Compound; Symmetry; Case; Functional; Remark; Result
dissociative electron attachment to gas-phase B(OH) giving OH⁻ and B; -; -; CCSD(T)//ωB97X-D3(BJ); not checked against measurements; thermodynamic energy threshold E_thr at 0 K 4.90 eV
Σ11 (113) symmetric tilt grain boundary about the [1-10] axis in fluorite CoSi2, with Ti substituting for Si; -; solute coverage 2.13 atoms/nm²; r2SCAN meta-GGA; -; "nearest-neighbor Ti-Co distance (shortest) 2.35 Å; nearest-neighbor Ti-Si distance (shortest) 2.62 Å; extra boundary-normal displacement of the grains compared with the clean boundary (positive = expansion) 0.06 Å"
one Ir atom on suspended single-layer 1H-MoSe2 containing one Mo vacancy; -; in its most strongly bound position; r2SCAN+rVV10; -; "normal distance to the central plane of the 2D layer 0.00 Å; Bader charge of Ir 0.08 e; site-projected moment of Ir (Hirshfeld scheme) 0.17 μB; total magnetisation 1 μB; nearest-neighbor Ir–Se distance 2.45 Å; nearest-neighbor Ir–Mo distance 3.04 Å"
N atom adsorbed on the clean Pt(111) surface; -; θ = 0.94 nm⁻²; r2SCAN+rVV10; the program warned about an electronic state; "distortion energy of the surface on adsorption 0.30 eV; interaction energy of the deformed adsorbate and surface -4.94 eV; non-local van der Waals contribution to the adsorption energy -0.12 eV; ΔZPE of adsorption 0.09 eV; highest harmonic ν̃ of the adsorbate 516 cm^-1"
amorphous In-Ga-Zn oxide (In:Ga:Zn = 1:3:6); -; "O atom (bonded to 2 In and 2 Zn; 2.91 Å from the defect) at interstitial H (charge -1; as H on metal; nearest metals Zn at 1.7 Å, In at 1.9 Å, Zn at 2.8 Å, Zn at 2.9 Å and Zn at 3.2 Å)"; LAK on r2SCAN geometries; "such values missed their lab check; a learned potential made the glass; usually not the lowest form at this charge"; C_Q(¹⁷O) 2.26 MHz
Si32P4O74 model of phosphosilicate glass with one phosphorus atom per eight silicon atoms; -; reaction Si-O + H2 → Si-H + H-O of one molecule with one Si-O bond, for one 1.63 Å Si–O bond chosen for its low-energy transition state, attacked Si coordinated by 4 O, leaving O by 2 Si, Si–O–Si angle 132°; PBE0-D3(BJ) on r2SCAN+rVV10 geometries; "the same calculation in r2SCAN+rVV10 missed its lab check on reaction energies; the glass is a bond-switching model"; reaction energy relative to the gas-phase molecule and the pristine glass (negative = exothermic) 0.73 eV
bare amorphous InGaZnO4; -; "etch step *GaF2 + HF(g) → *GaF2-F + H (on 1 O) (HF splitting its H-F bond; once the site has reacted with 2 HF), 1.16 nm² cell"; ωB97M-V//r2SCAN+rVV10; "not checked against measurements; a lower path may exist; a surface atom is also pulled from its site; one patch of a glass that a learned potential made"; "activation energy from the adsorbed state 0.65 eV; transition state energy with respect to the separated reactants 0.16 eV"
bare NiAl(110); -; "O atom (bonded to 2 Al and Ni of the surface; one of 3 alike) of reacted O3 (split into 3 × O (on Al and Ni)), coverage 1.08 per nm²"; r2SCAN+rVV10; other products may be lower; "O–Al bond length to the surface 1.79 Å; O–Ni bond length to the surface 2.02 Å; z − z(top heavy atom of the adsorbate-free surface) 1.0 Å"
amorphous In-Ga-Zn oxide (In:Ga:Zn = 5:1:3); -; O atom (bonded to 3 In and 1 Zn at 1.95 to 2.21 Å), defect-free, quenched sample 1; HSE06 on r2SCAN geometries; "such values missed their lab check; a learned potential made the glass; the sign means little, as η is near 1"; C_Q(¹⁷O) -1.89 MHz
SiO2 on Si0.75Ge0.25(001) strained to Si; -; "O atom (bonded to 2 Si at 1.64 to 1.65 Å with an angle of 152°; 1.5 Å from the defect's centre; 1.0 Å into the amorphous SiO2 from the interface) at a Ge vacancy (charge 0; 0.5 Å into the Si0.75Ge0.25 from the interface) in a stack"; HSE06 ΔSCF; "atoms' shifts narrowly missed their lab check; one small model of the interface; the alloy is an ordered stand-in; atoms move off their sites"; O 1s CLS vs. the same atom with the defect absent 0.22 eV
CH3CO* + O* → CH2CO* + OH* on Co(0001); -; -; harmonic transition-state theory on RPBE//rev-vdW-DF2; -; "log10 k_fwd (s⁻¹ per site, unit coverages) at 200 °C 0.4; log10 k_fwd (s⁻¹ per site, unit coverages) at 300 °C 2.6; log10 k_fwd (s⁻¹ per site, unit coverages) at 400 °C 4.1; log10 of the backward rate constant in site⁻¹ s⁻¹ at 300 °C and unit coverages 7.5"
one V atom on free-standing monolayer 1T-SnS2 with two S vacancies, one in each face and as close as they can be; -; at the transition state for passing through; r2SCAN+rVV10; -; "normal distance to the central plane of the 2D layer 1.49 Å; Bader charge of V 1.07 e; site-projected moment of V (Hirshfeld scheme) 2.59 μB; total magnetisation 3 μB; nearest-neighbor V–S distance 2.31 Å; nearest-neighbor V–Sn distance 2.75 Å"
gaseous Si(CH2Ph)Cl3; -; name: (benzyl)trichlorosilane; ωB97M-V//ωB97X-D3(BJ); -; E(cation//cation) − E(cation//neutral) -0.26 eV
free pair of neutral manganese and copper atoms; -; lowest-energy electronic solution found, head-on encounter, energy as E_CM; scalar-relativistic MP2; "not checked against measurements; less sure, as one determinant describes the pair poorly"; "minimum interatomic separation R_min in a collision at 100 eV 0.943 Å; minimum interatomic separation R_min in a collision at 1000 eV 0.523 Å"
amorphous In-Ga-Zn oxide (In:Ga:Zn = 1:3:2); -; "12 O atoms (those within 4 Å of the defect) at an O vacancy holding one H (charge -1; as H on metal; the missing O was bonded to 1 In and 3 Ga; nearest metals Ga at 1.8 Å, Ga at 2.2 Å, In at 2.2 Å, Ga at 2.4 Å and Ga at 3.0 Å)"; r2SCAN meta-GGA; "not checked against measurements; a learned potential made the glass; metals trap two of the electrons, and in HSE06 such forms are almost never as stable as charge +1; includes a lasting rearrangement of the glass; without the cell's charged background, about 0.2 eV higher per unit of positive charge"; average O 1s XPS binding-energy shift (initial-state approximation, referenced to the same atoms without the defect) -0.12 eV
β-Si3N4; P63/m; C on Si's site next to P on Si's site, charge -3, C1 symmetry, local vibrational mode: the 3rd highest of 5 found about its light atoms, in a phonon gap; r2SCAN meta-GGA; "its lab check passed, but had no case like this; the defect has a further local mode, which wasn't calculated; further local modes may be missing"; harmonic vibrational frequency shift on substituting ¹³C for the defect's ¹²C -6.3 cm^-1